Q: What does SevenNet-l3i5 (machine-learned potential) give for TiCu2 (space group P6/mmm)?
A: The lowest optical-branch frequency at the BZ center (negative for an imaginary mode) is -46.18 cm⁻¹.

Q: What does PET-MAD-S 1.6+D3(BJ) (machine-learned potential) give for HfTiGe2C4 (space group P3m1)?
A: The C44 is 28.77 GPa and the Voigt-Reuss-Hill Poisson ratio ν_VRH is 0.318.

Task: estimate the PBEsol+SOC result for LaNi2Si (space group R-3m).
Answer: average DOS within approximately ±0.2 eV of the Fermi level 0.734 states/eV per atom

Q: What does HSE12s give for AlB2-type scandium diboride (ε_biax = +0.8% in the (0001) plane)?
A: The average DOS within approximately ±0.2 eV of the Fermi level is 0.224 states/eV per atom, the Fermi-surface average of v_F is 7.315 10⁵ m/s, the strain energy is 2.263 meV per atom and the mean in-plane normal stress in the tension-positive convention is 4.498 GPa.

Q: What does LDA give for TiZr3Ga2 (space group Fmm2) (on the lattice of HfZr3Ga2)?
A: The average DOS within approximately ±0.2 eV of the Fermi level is 1.163 states/eV per atom.

Q: What does PBEsol give for CsBe4As3 (space group P4/mmm) (remark: without LO-TO splitting)?
A: The highest optical phonon frequency at Γ is 549 cm⁻¹.

Q: What does AM05 give for LaRu2GeSi (space group I4mm)?
A: The average DOS within approximately ±0.2 eV of the Fermi level is 0.455 states/eV per atom.

Q: What does r2SCAN give for TlMgGaCl6 (space group P312)?
A: The lowest optical-branch frequency at the BZ center (negative for an imaginary mode) is 41.86 cm⁻¹, the ε_∞ (isotropic average) is 3.053, the isotropically averaged refractive index n(λ → ∞) is 1.747 and the n_e − n_o is 0.009.

Q: What does PBEsol on HSE06 bands+SOC give for KScSeTe (space group R3m)?
A: The μ_n (directional avg., T = 300 K) is 26.95 cm²/(V s), the electron mobility perpendicular to the c axis at room temperature is 31.34 cm²/(V s), the μ_n (∥ c, T = 300 K) is 18.18 cm²/(V s), the 300 K hole mobility μ_p, avg. over crystal directions is 63.06 cm²/(V s), the hole mobility within the (001) plane at room temperature is 88.64 cm²/(V s) and the hole mobility along the c axis at room temperature is 11.91 cm²/(V s).

Q: What does r2SCAN give for BaMgCd (space group P-6m2) (fixed BaMgAg cell) (remark: without LO-TO splitting)?
A: The highest optical phonon frequency at Γ is 220 cm⁻¹.

Task: estimate the r2SCAN+D3(BJ)-ATM result for Ba2AgCuTe2F2 (space group P-4m2).
Answer: computed minimum direct energy gap 1.755 eV

Q: What does PBEsol give for GeSi7 (space group P3m1) (ε_biax = -1.5% in the (10-10) plane)?
A: The strain energy is 6.038 meV per atom and the mean in-plane normal stress in the tension-positive convention is -3.114 GPa.